DFT results

With SevenNet-l3i5 (machine-learned potential), we obtain for ScTaFeCo (P4mm) a formation energy of -0.3 eV/atom.
With HSE06@PBE, we obtain for beta-Ga$_2$O$_3$(100) surface (17.9 Å film) an ionization potential of 8.4 eV.
With PBE0@PBE, we obtain for a sheet of La2GeBr2 (R-3m) (2 layers) an electron affinity of 3.8 eV.
With DFT (PBEsol), we obtain for trigonal Al2 Ca1 Pb1 Si1 (No. 156) (remark: doubtful: it includes the strain energy of another functional's geometry) a formation energy of -0.1 eV/atom.
With DFT (PBEsol), we obtain for the (11-20) surface of SnGe (P63/mmc) (9.7 Å film) a work function of 4.4 eV.
Calculations on hexagonal K1 Mg1 Sb1(10$\bar{1}$0) surface (No. 186) (4.2 Å film) with PBE+D3(BJ) yield an ionization potential of 3.5 eV.
With DFT (PBE), we obtain for the (110) surface of diamond-cubic Ge (Fd-3m) (10.1 Å film, hydrogen-capped) an electron affinity of 3.7 eV.
With PBE+D3(BJ), we obtain for trigonal Al4 Li5(11$\bar{2}$0) surface (No. 164) (8.9 Å film) (remark: doubtful: it includes the strain energy of another functional's geometry) a surface energy of 1.1 J/m2.